Calculated properties

formula & space group & case & functional & remark & z component of the instantaneous local moment in frontier-band DMFT [μB] \\
\hline
β-VTeO4 & P21/c & - & r²SCAN+DMFT on the frontier bands at 600 K & - & 1 \\
MgMo2O4 & Fd-3m & - & r²SCAN+DMFT on the frontier bands at 600 K & - & 2.92 \\
O3-KCrS2 & - & - & r²SCAN+DMFT on the frontier bands at 600 K & - & 2.99 \\
Ca2ScRuO6 (calcium scandium ruthenium oxide) & P21/c & bands: r2scan, kelvin: 600 & r²SCAN+DMFT on the frontier bands at 600 K & - & 2.99 \\
GdTiO3 (gadolinium titanium oxide) & Pnma & bands: r2scan, kelvin: 600 & r²SCAN+DMFT on the frontier bands at 600 K & - & 1 \\
Zn2VO4 (zinc vanadium oxide) & Imma & - & r²SCAN+DMFT on the frontier bands at 600 K & - & 1 \\
HoCrO4 & I41/amd & - & r²SCAN+DMFT on the frontier bands at 600 K & 4f moments left out & 1 \\
Ca2VO3 (calcium vanadium oxide) & P-3m1 & - & r²SCAN+DMFT on the frontier bands at 600 K & - & 2.98 \\